Simulation summary

ZrOTe (space group P4/nmm, no. 129) | MACE-MPA-0+D3(BJ) (machine-learned potential) (remark: doubtful: it relaxed to a cell whose proportions differ from the given one's by over 8%) | volume 17.9 Å³/atom
hafnium zirconium silicide (HfZrSi2) (space group P4/mmm, no. 123), (110) surface, 5.3-Å-thick slab | PET-OMAD-S (machine-learned potential) | surface energy 1.23 J/m2
CrMnRh6 intermetallic (space group P4/mmm, no. 123), W_Cr center, 1 in every 4 substituted | optB86b-vdW | density of states within about 0.4 eV of the Fermi level 0.976 states/eV per atom | spin polarisation near the Fermi level 30.43 % | net spin moment of the cell 13.77 μB | largest spin moment on one atom 2.984 μB
sodium tantalum bromide (NaTaBr6) (space group C2/m, no. 12) | rVV10 (remark: doubtful) | hole mass (harmonic mean over directions) 1.499 m_e
La4Ni3O8 (space group I4/mmm) | OFR2 | density of states within about 0.4 eV of the Fermi level 0.259 states/eV per atom
Y3UBi4 (space group Pm-3m) | PET-OMat-S (machine-learned potential) | bulk modulus 53 GPa
fluorite-type Sn2Pt (110), 11.4-Å-thick slab | HSE06 (remark: doubtful: it includes the strain energy of another functional's geometry) | surface energy 0.68 J/m2
V5Ga3 intermetallic (space group I-4m2, no. 119) | rMS-RPBEl | density of states within about 0.4 eV of the Fermi level 0.691 states/eV per atom
RhCo2 intermetallic (space group Fd-3m, no. 227), Ir_Rh center, 1 in every 8 substituted | LDA | density of states within about 0.4 eV of the Fermi level 1.413 states/eV per atom | net spin moment of the cell 35.67 μB | largest spin moment on one atom 1.791 μB
strontium iron boride (SrFeB) (space group P4/nmm, no. 129), (100) surface, 7.4-Å-thick slab | HSEsol (remark: doubtful: it includes the strain energy of another functional's geometry) | surface energy 1.31 J/m2
BiSrNO5 (space group P1, no. 1), As_Bi center, 1 in every 4 substituted | r2SCAN | substitution energy 0.44 eV
Ti2Pt3Pd3 (space group P63/mmc), neutral Ti-on-Pd antisite, 48-atom cell | HSE06 | density of states within about 0.4 eV of the Fermi level 0.259 states/eV per atom
fluorite-type MgF2 | DD-r2SCANH | theoretical band gap 12.30 eV [measured: MgF2 (P42/mnm): band gap = 12.0 eV]
LiBa2RuO6 (space group Fm-3m), (110) surface, 11.3 Å film | PBEsol (remark: doubtful) | work function 4.86 eV
CaCo2Si2, (100) film, about 10 Å thick, with Zn for the outermost Co | LDA | work function 3.98 eV
silver mercury aluminum selenide (AgHg2AlSe4) (space group I-42m, no. 121), (100) surface, 9.0-Å-thick slab | PBEsol+D3 | theoretical smallest direct gap 1.185 eV
Cs2GeClBr5 (space group I4mm, no. 107), Si_Ge center, 1 in every 4 substituted | PET-OMat-S (machine-learned potential) | substitution energy -0.81 eV
iron bismuth tin oxide (FeBi2SnO6) (space group P21/c, no. 14) | SevenNet-0 (machine-learned potential) (remark: without LO-TO splitting) | highest zone-center phonon 561 cm-1
La3Rh4Ga2 intermetallic (space group C2/m, no. 12), (010) surface, 8.4-Å-thick slab | HSEsol (remark: doubtful: it includes the strain energy of another functional's geometry) | surface energy 1.31 J/m2
Rb2VSe5 (space group C2), (001) surface, 14.8 Å film | HSE06 (remark: not the ground state) | surface energy 0.37 J/m2
indium aluminum arsenide (InAl3As4) (space group P3m1, no. 156), (11-20) surface, 10.2-Å-thick slab | HLE16 | ionization potential 6.45 eV
MgAl2Se4 (space group P-42m), neutral Mg vacancy, 28-atom cell | r2SCAN+SOC | net spin moment of the cell 1.989 μB | largest spin moment on one atom 0.288 μB | largest orbital moment on one atom, in size 0.008 μB
CuIr3In8 intermetallic (space group Pm-3m, no. 221) | PBEsol | bulk modulus 106 GPa
BiAs2S4 (space group P1, no. 1), Ge_Bi center (site 1 of 2), 1 in every 4 substituted | PBEsol | net spin moment of the cell 0.999 μB | largest spin moment on one atom 0.152 μB